Simulation summary

| formula | symmetry | system | functional | remark | formation energy with Fermi level at valence band top (charge 0) [eV] | formation energy with Fermi level at valence band top (charge -1) [eV] |
|---|---|---|---|---|---|---|
| orthorhombic SnGeO4 | Cmmm | nitrogen replacing oxygen, site 4h at 0.21 0 0.5, in the growth that favours it most | r2SCAN with HSE06 band edges | further charges may be stable | 2.77 | 5.06 |